According to DFT (PBE), Pb3SnSe4 [P4/mmm] (ε_[110] = +0.8%, uniaxial) has a cell length a of 4.380 Å, a lattice constant c of 12.39 Å, a crystallographic density Dx of 7.383 g/cc, a mean nearest-neighbour distance of 3.069 Å, a shortest Sn nearest-neighbour distance of 3.048 Å and a longest center-to-vertex distance in the Sn coordination polyhedron of 3.110 Å. According to DFT (PBE), CdInAlO4 [R3m] (ε_[0001] = -1%, uniaxial) has a cell length a of 3.375 Å, a lattice constant c of 27.00 Å, a crystallographic density Dx of 5.954 g/cc, a mean nearest-neighbour distance of 2.012 Å, a shortest Al nearest-neighbour distance of 1.847 Å and a longest center-to-vertex distance in the Al coordination polyhedron of 1.949 Å. At the DFT (PBEsol) level, YSc4In3N8 [Pm] (-2% biaxial strain parallel to (001)) shows a cell length a of 5.518 Å, a lattice parameter b of 3.192 Å, a lattice constant c of 10.83 Å, a crystallographic density Dx of 6.395 g/cc, a mean nearest-neighbour distance of 2.240 Å and a shortest In nearest-neighbour distance of 2.262 Å. At the r²SCAN+D3(BJ) level, SnSTe [P3m1] (ε_[0001] = +2%, uniaxial) shows a cell length a of 3.876 Å, a lattice constant c of 25.57 Å, a crystallographic density Dx of 5.557 g/cc, a mean nearest-neighbour distance of 2.747 Å, a shortest S nearest-neighbour distance of 2.630 Å and a longest center-to-vertex distance in the S coordination polyhedron of 2.649 Å. According to DFT (PBE), Hf3TiC4 [Cmmm] has a cell length a of 6.471 Å, a lattice parameter b of 9.152 Å, a lattice constant c of 3.242 Å, a crystallographic density Dx of 10.92 g/cc, a mean nearest-neighbour distance of 2.272 Å and a shortest Hf nearest-neighbour distance of 2.289 Å. At the DFT (PBE) level, Hf3SnO8 [Pmm2] (-2% uniaxial strain along [100]) shows a cell length a of 3.500 Å, a lattice parameter b of 7.340 Å, a lattice constant c of 5.326 Å, a crystallographic density Dx of 9.492 g/cc, a mean nearest-neighbour distance of 2.042 Å and a shortest Hf nearest-neighbour distance of 2.022 Å. At the PBE+D3(BJ) level, ordered W0.5Mo0.5Se2 [P-3m1] (+0.5% biaxial strain parallel to (0001)) shows a cell length a of 3.293 Å, a lattice constant c of 25.43 Å, a crystallographic density Dx of 8.284 g/cc, a mean nearest-neighbour distance of 2.533 Å, a shortest W nearest-neighbour distance of 2.537 Å and a longest center-to-vertex distance in the W coordination polyhedron of 2.537 Å. At the DFT (PBEsol) level, GaAlO3 [R32] (+1% biaxial strain parallel to (0001)) shows a cell length a of 4.943 Å, a lattice constant c of 13.15 Å, a crystallographic density Dx of 5.183 g/cc, a mean nearest-neighbour distance of 1.908 Å, a shortest Al nearest-neighbour distance of 1.884 Å and a longest center-to-vertex distance in the Al coordination polyhedron of 1.989 Å. At the DFT (PBEsol) level, Nd2AlGaO6 [R-3] (+1.5% biaxial strain parallel to (0001)) shows a cell length a of 5.473 Å, a lattice constant c of 12.84 Å, a crystallographic density Dx of 7.195 g/cc, a mean nearest-neighbour distance of 2.006 Å, a shortest O nearest-neighbour distance of 1.909 Å and a longest center-to-vertex distance in the O coordination polyhedron of 1.982 Å. According to PBE+U, CuMnF6 [P42nm] has a cell length a of 4.767 Å and a lattice constant c of 8.755 Å. At the PBE+D3(BJ) level, TaMoS4 [C2/m] shows a cell length a of 24.48 Å, a lattice parameter b of 3.232 Å, a lattice constant c of 5.605 Å, a crystallographic density Dx of 6.230 g/cc, a mean nearest-neighbour distance of 2.421 Å and a cell angle beta (conventional cell) of 103.1 °. According to DFT (PBE), ordered Ga0.5Sc0.5N [P4/mmm] has a cell length a of 3.116 Å, a lattice constant c of 4.440 Å, a crystallographic density Dx of 5.498 g/cc and a mean nearest-neighbour distance of 2.203 Å. According to DFT (PBEsol), Lu2Ni12P7 [P-6] (+3% biaxial strain parallel to (0001)) has a cell length a of 9.182 Å, a lattice constant c of 3.490 Å, a crystallographic density Dx of 8.282 g/cc, a mean nearest-neighbour distance of 2.299 Å, a shortest Lu nearest-neighbour distance of 2.817 Å and a longest center-to-vertex distance in the Lu coordination polyhedron of 3.274 Å. According to DFT (PBEsol), Co3PtNi3 [R3m] has a cell length a of 2.541 Å, a lattice constant c of 42.45 Å, a crystallographic density Dx of 11.50 g/cc, a mean nearest-neighbour distance of 2.453 Å, a shortest Ni nearest-neighbour distance of 2.431 Å and a longest center-to-vertex distance in the Ni coordination polyhedron of 2.646 Å. As measured, ScN (Fm-3m) has a = 4.51 Å (rock-salt) and a density of 4.21 g/cm³ (B1). At the DFT (PBEsol) level, rock-salt ScN shows a cell length a of 4.465 Å, a crystallographic density Dx of 4.401 g/cc and a mean nearest-neighbour distance of 2.232 Å. According to DFT (r2SCAN), Ba3P [P63/mcm] (under an applied pressure of 2 GPa) has a cell length a of 7.539 Å, a lattice constant c of 7.812 Å, a crystallographic density Dx of 3.825 g/cc, a mean nearest-neighbour distance of 3.085 Å, a shortest Ba nearest-neighbour distance of 3.085 Å and a longest center-to-vertex distance in the Ba coordination polyhedron of 3.085 Å.